Calculated properties

Compound; Space group; Theory; Direct absorption edge (α = 1 μm⁻¹) [eV]; Computed absorption onset energy minus bandgap [eV]; Direct absorption edge (α = 10 μm⁻¹) [eV]; Coefficient of direct absorption for 589 nm light [per μm]; η_max of an ideal 0.5 μm thick solar cell (direct transitions only) [%]
Ca2SiS8O28; P21/c; r2SCAN shifted to the HSE06 gap; 8.45; 1.16; 8.80; 0.00; 0.0
C12H20Si2; C2221, #20; r2SCAN+rVV10 shifted to the HSE06 gap; 6.14; 0.09; 6.39; 0.00; 0.0
Ba2ThPoO6; R-3, #148; r2SCAN shifted to the HSE06 gap; 4.04; 0.02; 4.39; 0.00; 0.0
Na3WO3N; Pmn21; r2SCAN shifted to the HSE06 gap; 5.03; 0.32; 5.62; 0.00; 0.0
KBe2PuCl8; R-3, #148; r2SCAN+rVV10 shifted to the HSE06 gap; 4.87; 1.26; 6.14; 0.00; 0.2
BiFe2InO6; R3, #146; r2SCAN+U shifted to the HSE06 gap; 3.01; 0.22; 3.20; 0.00; 4.5
MgInGaS4; I-4, #82; r2SCAN shifted to the HSE06 gap; 3.36; 0.03; 4.06; 0.00; 1.9
NaTaBr6; R-3, #148; r2SCAN+rVV10 shifted to the HSE06 gap; 2.92; 0.04; 3.05; 0.00; 5.3
C6H4O2NI; P21, #4; r2SCAN+rVV10 shifted to the HSE06 gap; 3.14; 0.01; 3.90; 0.00; 3.1
CeMo2O8; P-3m1, #164; r2SCAN+rVV10 shifted to the HSE06 gap; 3.78; 0.12; 3.83; 0.00; 0.4
Cs2Ni3F8; C2/m; r2SCAN+U shifted to the HSE06 gap; 6.47; 0.49; 7.95; 0.00; 0.0
LuTaO4; I41/a; r2SCAN shifted to the HSE06 gap; 6.29; 0.25; 6.40; 0.00; 0.0
CaMn5Br12; C2/m; r2SCAN+U+rVV10 shifted to the HSE06 gap; 4.80; 0.57; 5.58; 0.00; 0.0
KBeInCl4; P21/m, #11; r2SCAN+rVV10 shifted to the HSE06 gap; 4.90; 0.10; 4.97; 0.00; 0.0
Lu(OH)2Br; P21/m, #11; r2SCAN+rVV10 shifted to the HSE06 gap; 5.74; 0.37; 6.18; 0.00; 0.0
VO(AsO4); Pna21, #33; r2SCAN shifted to the HSE06 gap; 3.36; 0.05; 3.43; 0.00; 1.9
CsInO2; Pna21, #33; r2SCAN shifted to the HSE06 gap; 3.47; 0.03; 4.01; 0.00; 1.4
Mn5VCl12; C2/m, #12; r2SCAN+U+rVV10 shifted to the HSE06 gap; 4.12; 0.52; 6.58; 0.00; 0.0
C12H13N3O5; P-1, #2; r2SCAN+rVV10 shifted to the HSE06 gap; 4.10; 0.00; 4.11; 0.00; 0.0
Cs2LiScCl6; R-3m; r2SCAN+rVV10 shifted to the HSE06 gap; 5.59; 0.18; 5.75; 0.00; 0.0
MgZnCoF6; P-31c; r2SCAN+U shifted to the HSE06 gap; 6.87; 1.61; 8.01; 0.00; 0.0
Na2Hf(PO4)2; P-3; r2SCAN shifted to the HSE06 gap; 7.02; 0.10; 7.09; 0.00; 0.0
LaBr3; Cmcm, #63; r2SCAN+rVV10 shifted to the HSE06 gap; 4.27; 0.45; 4.64; 0.00; 0.0
RbNi(CN)2Br; I4/mmm, #139; r2SCAN shifted to the HSE06 gap; 3.83; 0.24; 3.83; 0.00; 0.2
Li2HgP4O12; P21/c, #14; r2SCAN shifted to the HSE06 gap; 5.56; 0.31; 6.67; 0.00; 0.0
Th(TeO3)2; P21/c, #14; r2SCAN shifted to the HSE06 gap; 5.09; 0.06; 5.39; 0.00; 0.0
Ca3Si2O7; P21/c; r2SCAN shifted to the HSE06 gap; 6.68; 0.51; 7.55; 0.00; 0.0
InBr2F; Immm, #71; r2SCAN+rVV10 shifted to the HSE06 gap; 4.20; 0.48; 4.64; 0.00; 0.0
C18H10S2; P21/c, #14; r2SCAN+rVV10 shifted to the HSE06 gap; 3.07; 0.10; 3.30; 0.00; 3.6
CsRb2YCl6; P21/c, #14; r2SCAN+rVV10 shifted to the HSE06 gap; 6.77; 0.17; 6.93; 0.00; 0.0
Ba2CrO3F; P4/nmm, #129; r2SCAN+U shifted to the HSE06 gap; 4.18; 0.20; 4.68; 0.00; 0.0
TlH2I; Pmmn, #59; r2SCAN shifted to the HSE06 gap + SOC; 3.07; 0.02; 3.18; 0.00; 3.7